formula; symmetry; case; functional; remark; result
clean Si(001)-2×1; -; reaction AsH2C(CH3)3(g) → AsHC(CH3)3* + H* (dissociative adsorption) at neighbouring atoms of two dimers in one row (bare Ge and bare Ge), 2.36 nm² cell; r2SCAN+rVV10; the path was followed in a higher electronic state; ZPE contribution to the overall reaction energy, from the separated reactants to the product 0.01 eV
N-substituted 3C-SiC (F-43m) at a doping level of 1.5×10²¹ atoms/cm³ (3.12% of C lattice positions); -; periodic array of neutral dopants, at the undoped r2SCAN lattice, no spin-orbit coupling; HSE06 on r2SCAN geometries; this method missed its lab check; "theoretical energy gap change of the dopant-free host with an equal number of excess electrons in a homogeneous neutralizing background -0.052 eV; electron optical mass in the jellium-doped pure host at equal carrier density 0.358 m_e; intraband plasma frequency of the pure host at equal electron doping with a homogeneous neutralizing background 2.41 eV"
CaSi; Cmcm; Ca–Si vacancy pair; r2SCAN meta-GGA; "not checked against measurements; uses lower magnetic states in which it wasn't relaxed"; complex binding energy (Si vacancy and Ca vacancy, isolated defects minus complex) 0.68 eV
Al3Sc; Pm-3m; O trapped at a vacancy of Sc; RPBE on rescaled r2SCAN geometries; not checked against measurements; "common logarithm of the vacancy content per matrix atom that puts half of the O in O–vacancy complexes at 100 °C -4.2; common logarithm of the vacancy content per matrix atom that puts half of the O in O–vacancy complexes at 400 °C -2.7; common logarithm of the vacancy content per matrix atom that puts half of the O in O–vacancy complexes at 800 °C -1.9"